PBEsol run on Ti3Ge2 (titanium germanide) (P4/mbm, no. 127), partner: MgO(001), face: (1 0 0) finished: work of adhesion to MgO(001) by PBEsol = 1.19 J/m², wetting ratio with MgO(001) by PBEsol = 0.28